DFT results

Formula & Symmetry & System & Theory & Remark & Lattice contribution to the thermal conductivity at room temperature with 1 × 10¹⁷ defects per cm³ [W/(m K)] & κ$_{L}$ at room temperature with 1 × 10¹⁸ defects/cm³ [W/(m K)] & κ$_{L}$ at room temperature with 1 × 10¹⁹ defects/cm³ [W/(m K)] & Lattice thermal conductivity (LTC) with 1 × 10^20 defects/cm^3 at room temperature [W/(m K)] \\
\hline
4H-silicon carbide & P6$_{3}$mc, no. 186 & F atom occupying a C lattice site, 4H polytype, hexagonal (h) C site, neutral, 1 unpaired electron, F relaxed off the site, averaged over directions & r2SCAN + T-matrix and Boltzmann transport & this method missed its lab check; leaves out scattering by the defect's spin or reorientation; may not be converged in the phonon mesh; rough, as a distortion around the defect is nearly unstable & 425 & 401 & 301 & 152 \\